Calculations on an atomically thin sheet of Hf2ReS3Se3 with GGA-PBE (remark: doubtful: the cell and its end members may not have kept one structure) yield a mixing enthalpy ΔH_mix with respect to HfSSe and ReSSe in the same 2D structure of -43.85 meV/atom.